Compound; Space group; System; Theory; Remark; Defect formation enthalpy ΔH_f [eV]
Sc6InS4; P2_1/m, #11; neutral Sc monovacancy (3-fold site), 44-atom cell, from the pure elements; r2SCAN; -; 1.73
Zr6RuSn2; P-62m; neutral H interstitial, 27-atom cell, from the pure elements; PET-OMAD-S (machine-learned potential); -; -0.80
PdCu2In; P4/mmm; neutral Cu-on-Pd antisite, 32-atom cell, from the pure elements; PET-OMat-S (machine-learned potential); -; 0.97
BaPbZr2O6; Cm; neutral O vacancy (site 3 of 4), 30-atom cell, from the pure elements; HSE06; doubtful: it includes the strain energy of another functional's geometry; 5.06
NbMo3; P4/mmm, #123; neutral Mo monovacancy (next to 8 Mo), 32-atom cell, Nb-rich; PBEsol; -; 4.15
Ca3Cu8Ga3; P-1; neutral Cu-on-Ga antisite (4-fold site), 28-atom cell, from the pure elements; SCAN+rVV10; doubtful: it includes the strain energy of another functional's geometry; 0.87
Sc2NiGa; P4/mmm, #123; neutral Ga monovacancy, 32-atom cell, from the pure elements; r²SCAN+rVV10; -; 1.80
InGa3Te3S; P3m1, #156; neutral Te self-interstitial, 32-atom cell, from the pure elements; r²SCAN+D3(BJ); -; 1.99
In2AlPSb2; P3m1, #156; neutral Al-on-In antisite defect (site 4 of 4), 48-atom cell, from the pure elements; HSE06; doubtful: it includes the strain energy of another functional's geometry; -0.44
RbInBiH; R3m, #160; neutral Bi monovacancy, 32-atom cell, from the pure elements; LDA; doubtful: it includes the strain energy of another functional's geometry; 2.17
ordered InP0.25As0.75; Pm, #6; neutral H interstitial, 32-atom cell, from the pure elements; PBEsol; doubtful; 1.10
NbSn2S6; R-3, #148; neutral Sn-on-Nb antisite defect, 36-atom cell, from the pure elements; r2SCAN; doubtful: it includes the strain energy of another functional's geometry; 1.88
Ge3As2P; C2/m; neutral Ge vacancy (next to 3 As and 1 Ge), 36-atom cell, from the pure elements; r²SCAN+D3(BJ); doubtful: the cell, or its vacuum, may be too small for this result; 2.86
Sr4GeS5; I4, #79; neutral S monovacancy (5-fold site), 40-atom cell, from the pure elements; mBEEF; doubtful: it includes the strain energy of another functional's geometry; 3.82
ScAl2N3; P-6m2, #187; neutral Al monovacancy (site 3 of 3), 48-atom cell, from the pure elements; r²SCAN+D3(BJ); doubtful: it includes the strain energy of another functional's geometry; 7.91
WMoSe2Te2; Pmm2; neutral Mo vacancy (next to 4 Se and 2 Te), 24-atom cell, from the pure elements; r²SCAN+rVV10+SOC; -; 4.50
Ga7PAs6; Cm, #8; neutral Ga monovacancy (site 4 of 7), 42-atom cell, from the pure elements; PET-OMat-S (machine-learned potential); -; 2.86
Y2TiPt3Al4; P-4m2, #115; neutral Al monovacancy (site 3 of 3), 30-atom cell, from the pure elements; PET-OMat-S (machine-learned potential); -; 0.96
LaRhPtAl2; P4/nmm, #129; neutral Pt monovacancy, 30-atom cell, from the pure elements; PET-MAD-S 1.6 (machine-learned potential); -; 3.11
BaPdN; P4_2/mmc, #131; neutral H interstitial, 24-atom cell, from the pure elements; r²SCAN+SOC; doubtful: it includes the strain energy of another functional's geometry; 0.30
TaNb2Mn3; P4/mmm, #123; neutral H interstitial, 24-atom cell, from the pure elements; MS1; doubtful: it includes the strain energy of another functional's geometry; 0.25
BaCaAu2Sb2; P-3m1, #164; neutral Au monovacancy, 24-atom cell, from the pure elements; rMS-RPBEl; doubtful: it includes the strain energy of another functional's geometry; 0.96
MgPt4PdSb; P4/mmm; neutral Sb-on-Pd antisite, 28-atom cell, from the pure elements; PET-MAD-S 1.6 (machine-learned potential); -; 0.37
Ni3CuAl4; Im-3m, #229; neutral Al monovacancy, 32-atom cell, from the pure elements; r2SCAN; -; 2.37
Sn6Ge7Si3; Pm; neutral Ge-on-Si antisite (site 2 of 3), 32-atom cell, from the pure elements; PBEsol; -; -0.13
ordered Cd0.75Zn0.25S; R3m, #160; neutral Zn self-interstitial, 32-atom cell, from the pure elements; PBEsol; -; 2.46
FrNa2P; Pmmn, #59; neutral Na self-interstitial, 32-atom cell, from the pure elements; HSE06; doubtful: it includes the strain energy of another functional's geometry; 1.27
PdAu7; Fm-3m, #225; neutral Pd self-interstitial, 32-atom cell, Pd-rich; r²SCAN+SOC; doubtful; 3.87
Ca2Pd3AuSi4; P-4m2, #115; neutral C interstitial, 30-atom cell, from the pure elements; PBEsol; -; 2.00
Ca2Ag; Pnma, #62; neutral Ca self-interstitial, 24-atom cell, Ca-rich; HSE06; doubtful: it includes the strain energy of another functional's geometry; 1.82
In5Ga2AsSb6; Cm, #8; neutral Ga monovacancy (next to 1 As and 3 Sb), 42-atom cell, from the pure elements; PBEsol; doubtful; 2.45
Zr2Cu2P3; P-1, #2; neutral P self-interstitial, 28-atom cell, from the pure elements; MACE-MPA-0 (machine-learned potential); -; 1.87